DFT results

Crystal, Case, Functional, Remark, Result
bare In0.5Ga0.5As(110) surface, "Cl atom (bonded to In of the surface) of reacted HCl (split into Cl (on In) and H (on As)), adsorbate coverage of 0.69 per nm²", r2SCAN+rVV10, the alloy is an ordered stand-in; other products may be lower, adsorbate–surface Cl–In bond length 2.42 Å; vertical distance above the highest heavy atom of the adsorbate-free surface 1.3 Å
clean α-Al2O3(0001) slab, "Cl atom (bonded to In, and to Al of the surface; one of 3 alike) of intact adsorbed InCl3, adsorbate coverage of 0.73 per nm²", r2SCAN+rVV10, -, bonded Cl–In distance 2.51 Å; adsorbate–surface Cl–Al bond length 2.30 Å; vertical distance above the highest heavy atom of the adsorbate-free surface 2.6 Å